Relaxed structures from a DFT study of the aqueous cleavage of the In-O bond of In(OH)2(H2O)-OIn(OH)2(H2O) (a cluster model of In2O3) by HF with H3O⁺; 3 further explicit waters, its parts already together

They can include metastable forms and fragments. Learned potentials proposed many of the starting structures.

An intermediate (1 F, 18 H, 2 In and 11 O atoms, charge +1, singlet), relaxed in B3LYP-D4 in a continuum of water:
32
pbc="F F F"
O -0.46 -1.756 -2.016
In 1.272 -0.766 -0.978
O 0.935 -1.591 0.975
O 2.73 -2.028 -1.742
O -0.127 0.818 -0.603
In -2.036 0.541 0.346
O -1.052 1.644 2.07
O -1.522 -1.31 1.505
O -2.57 2.59 -0.559
F -3.841 0.709 1.33
O 1.411 0.615 2.338
O 2.782 0.74 -0.042
O 1.588 0.383 -2.973
O -2.619 -0.552 -1.363
H -0.528 -2.702 -1.813
H 1.382 -2.438 1.118
H 0.322 1.61 -0.273
H 2.965 -2.679 -1.064
H -1.541 1.562 2.904
H -2.041 -2.071 1.198
H -1.808 3.034 -0.968
H -2.933 3.229 0.077
H -0.133 1.291 2.248
H 1.266 -0.316 1.994
H -0.533 -1.535 1.315
H 1.796 0.529 3.223
H 2.493 0.853 0.897
H 3.683 0.38 -0.003
H 2.505 0.365 -3.294
H 1.35 1.323 -2.916
H -1.37 -1.333 -1.766
H -3.364 -1.139 -1.167

An intermediate (1 F, 18 H, 2 In and 11 O atoms, charge +1, singlet), relaxed in B3LYP-D4 in a continuum of water:
32
pbc="F F F"
O 1.758 2.832 0.261
In 1.675 0.866 -0.338
O 1.774 -1.16 -0.788
O 0.551 1.212 -2.233
O -0.477 0.677 0.622
In -2.074 -0.878 -0.362
O -3.55 0.549 0.718
O -0.493 -2.143 -1.327
O -1.884 -1.851 1.484
F -3.619 -1.987 -1.193
O 3.786 1.058 -1.234
O 2.404 0.265 1.771
O 0.017 -0.683 2.808
O -1.874 0.574 -1.86
H 1.711 3.406 -0.518
H 2.216 -1.645 -0.075
H -0.888 1.557 0.681
H 0.9 0.684 -2.969
H -4.155 0.091 1.326
H -0.517 -3.061 -1.015
H -1.813 -2.807 1.341
H -0.706 -1.265 2.393
H -4.12 1.043 0.106
H 3.967 0.464 -1.982
H 0.45 -1.781 -1.094
H 4.016 1.951 -1.542
H 2.682 1.03 2.302
H 1.653 -0.144 2.267
H -0.301 -0.424 3.685
H -0.336 0.362 1.565
H -2.304 0.274 -2.675
H -0.449 0.937 -2.127

The products' complex (1 F, 18 H, 2 In and 11 O atoms, charge +1, singlet), relaxed in B3LYP-D4 in a continuum of water:
32
pbc="F F F"
O 3.662 1.12 1.15
In 1.975 1.005 -0.064
O 1.907 -1.094 -0.447
O 0.301 1.459 -1.263
O 0.559 1.054 1.683
In -1.947 -1.486 0.036
O -4.112 -0.865 -0.46
O 0.012 -2.287 0.625
O -1.803 0.183 1.282
F -2.377 -3.165 -1.063
O 3.344 1.301 -1.958
O -2.793 -2.638 1.841
O 2.151 3.363 0.096
O -1.203 -0.472 -1.774
H 4.041 0.233 1.238
H 2.743 -1.514 -0.196
H 0.898 0.582 2.46
H 0.574 1.896 -2.083
H -4.366 -1.027 -1.385
H 0.145 -2.258 1.586
H -2.363 0.906 0.96
H 2.59 3.657 0.911
H -4.292 0.077 -0.304
H 2.864 1.187 -2.795
H 0.842 -1.777 0.186
H 3.733 2.19 -2.006
H -3.434 -3.334 1.615
H -3.248 -2.062 2.479
H 1.284 3.802 0.098
H -0.395 0.697 1.514
H -0.74 -1.07 -2.381
H -0.549 0.335 -1.58

The reactants' complex (1 F, 18 H, 2 In and 11 O atoms, charge +1, singlet), relaxed in B3LYP-D4 in a continuum of water:
32
pbc="F F F"
O -2.519 -0.617 -2.387
In -0.742 0.755 -1.797
O 0.771 -0.768 -2.462
O -0.925 1.733 -3.603
O -0.769 -0.395 -0.009
In 1.007 -0.691 1.173
O 2.005 1.155 0.897
O 1.823 -1.853 -0.386
O 0.05 -2.61 2.013
F -2.244 1.117 1.661
O 0.933 2.086 -1.189
O 2.571 -1.266 2.742
O -2.147 2.159 -0.655
O -0.198 0.245 2.856
H -2.522 -1.459 -1.901
H 1.458 -0.4 -3.04
H -1.696 1.396 -4.083
H -2.542 -0.859 -3.328
H 2.949 1.011 0.734
H 2.791 -1.821 -0.379
H -0.285 -3.195 1.312
H -0.713 -2.435 2.59
H -3.037 2.215 -1.039
H -1.037 0.666 2.461
H 1.258 -1.213 -1.667
H 0.288 0.962 3.295
H 2.283 -1.964 3.354
H 2.849 -0.522 3.304
H -1.455 -0.004 0.578
H -2.261 1.825 0.295
H 0.648 2.998 -1.019
H 1.407 1.75 -0.321

The reactants' complex (1 F, 18 H, 2 In and 11 O atoms, charge +1, singlet), relaxed in B3LYP-D4 in a continuum of water:
32
pbc="F F F"
O 0.514 -0.116 3.293
In -1.316 0.657 -1.472
O 0.591 0.065 -2.46
O -2.01 1.413 -3.262
O -0.794 -0.067 0.459
In 1.263 -0.117 1.12
O 1.259 1.989 1.146
O 2.319 -0.405 -0.689
O -2.064 -1.474 -1.827
F -1.295 -2.714 0.251
O -0.445 2.574 -0.682
O -3.343 1.195 -0.483
O 3.224 -0.47 2.25
O 0.926 -2.345 1.379
H 0.07 -0.944 3.543
H 0.933 0.751 -3.056
H -2.845 1.883 -3.12
H -0.135 0.588 3.463
H 2.144 2.348 0.985
H 2.642 -1.315 -0.764
H -1.76 -2.07 -1.064
H -1.707 -1.86 -2.642
H 4.004 -0.131 1.78
H 0.06 -2.599 0.906
H 1.346 -0.14 -1.769
H 1.631 -2.875 0.973
H -4.121 0.911 -0.993
H -3.447 0.794 0.396
H -1.141 -0.983 0.54
H 3.254 -0.069 3.135
H 0.281 2.401 0.031
H -0.038 3.125 -1.369
